First-principles data

## rhombohedral InAl6P4As3 [R3m, no. 160], neutral H interstitial, 42 atoms per supercell, pure elements as reference
AM05 results
remark: doubtful: it includes the strain energy of another functional's geometry
defect formation energy: 1.65 eV

## hexagonal Zn4Al3 intermetallic [P6_3/m, no. 176]
HISS results
electronic density of states near the Fermi level (within about 0.4 eV): 0.306 states/eV per atom

## orthorhombic cesium mercury gallium telluride CsHg2GaTe4 [I222, no. 23], (0 0 1)-oriented surface, film 4.7 angstroms in thickness
r2SCAN+D4+SOC results
remark: doubtful: it includes the strain energy of another functional's geometry
surface energy σ: 0.18 J/m²

## tetragonal ordered Sr0.5Ca2.5Mg2 [P4/mmm, no. 123], (1 1 0)-oriented surface, film 11.1 angstroms in thickness
r2SCAN+SOC results
remark: doubtful: it includes the strain energy of another functional's geometry
surface energy σ: 0.56 J/m²

## Y2IrRh [P4/mmm], Au substituting for Rh, 1 in 8
r2SCAN+rVV10 results
electronic density of states near the Fermi level (within about 0.4 eV): 0.418 states/eV per atom

## monoclinic Y3Co2Sn3 intermetallic [C2/m, no. 12], (0 1 0)-oriented surface, film 6.5 angstroms in thickness
DFT (PBEsol) results
workfunction: 4.08 eV

## orthorhombic CoCuAl6 intermetallic [Pmmm, no. 47], neutral vacant Co site, periodic cell with 32 atoms
r2SCAN+rVV10 results
electronic density of states near the Fermi level (within about 0.4 eV): 0.403 states/eV per atom

## UNi2Sn [Fm-3m], (110) surface, 9.0 Å film
DFT-LDA results
electronic density of states near the Fermi level (within about 0.2 eV): 1.967 states/eV per atom
spin polarization near EF: 57.39 %
max. atomic spin moment ms: 1.741 μ_B

## MnAsS4, As-site Ge in a sheet, substituted fraction x = 1/6
HISS results
workfunction: 5.82 eV

## cubic ordered Mg0.25Cd1.75Si [P-43m, no. 215]
MS-PBEl results
remark: doubtful
real part of the complex refractive index at 589 nm: 4.300
extinction coefficient at 589 nm: 3.521
real part of the complex refractive index at 193 nm: 0.487

## monoclinic ordered Sr0.5Ca0.5Co2GaB [C2, no. 5]
HSE06 hybrid DFT results
calculated band-gap energy: 0.36 eV

## Sc4Pt3Ga [R-3m], (11-20) surface, 4.6 Å film
PET-OMat-S (machine-learned potential) results
surface energy σ: 1.07 J/m²

## hexagonal zirconium cobalt silicide ZrCo3Si2 [P6/mmm, no. 191]
HSE06 hybrid DFT results
electronic density of states near the Fermi level (within about 0.4 eV): 0.325 states/eV per atom

## monoclinic zirconium tin selenide ZrSnSe4 [P2_1/m, no. 11], nanosheet, 1 ML
r2SCAN+rVV10 results
remark: doubtful: it includes the strain energy of another functional's geometry
E_f: -0.92 eV atom⁻¹

## orthorhombic iridium cobalt silicide Ir3CoSi2 [Pmc2_1, no. 26], neutral vacant Ir site (next to 8 Ir and 5 Si), 24 atoms per supercell, pure elements as reference
MACE-MPA-0 (machine-learned potential) results
defect formation energy: 0.81 eV

## tetragonal ordered Pt2Ge0.5Si0.5 [P4/mmm, no. 123], neutral vacant Si site, 24 atoms per supercell, pure elements as reference
BEEF-vdW results
defect formation energy: 2.76 eV

## monoclinic PtPdV6Si2Ge2 [Pm, no. 6]
DFT (PBEsol) results
V/N: 13.5 Å3/atom

## rhombohedral titanium aluminum hafnium carbide Ti2Al2Hf2C5 [R-3m, no. 166], neutral vacant Hf site, 33 atoms per supercell, pure elements as reference
r2SCAN+SOC results
remark: doubtful: it includes the strain energy of another functional's geometry
defect formation energy: 6.60 eV

## HfAu4Ga [Cmmm], (100) surface, 4.9 Å film
DFT (PBEsol) results
workfunction: 4.85 eV

## tetragonal ordered Ba0.5Ca0.5IrN [P-4m2, no. 115], neutral Ir self-interstitial, periodic cell with 24 atoms
HSE03 results
electronic density of states near the Fermi level (within about 0.4 eV): 0.239 states/eV per atom

## tetragonal ordered Cs0.2Rb0.8Br [I4/mmm, no. 139], (1 0 0)-oriented surface, film 9.8 angstroms in thickness
r2SCAN meta-GGA results
surface energy σ: 0.21 J/m²

## Sn4PtS8Se2 [Cm], Br substituting for Se (site 2 of 2), 1 in 4
HSE06+D3(BJ) results
calculated width of the largest electronic gap close to EF: 1.696 eV
calculated HOMO-LUMO gap: 0.000 eV

## monoclinic ordered Ga0.2Al0.8P0.4Sb0.6 [Cm, no. 8], (0 1 0)-oriented surface, film 6.2 angstroms in thickness
r2SCAN meta-GGA results
surface energy σ: 0.73 J/m²

## rhombohedral magnesium cadmium zinc oxide Mg3CdZn3O7 [R3m, no. 160], neutral vacant Zn site (site 3 of 3), periodic cell with 42 atoms
r2SCAN meta-GGA results
calculated width of the largest electronic gap close to EF: 0.803 eV
calculated HOMO-LUMO gap: 0.000 eV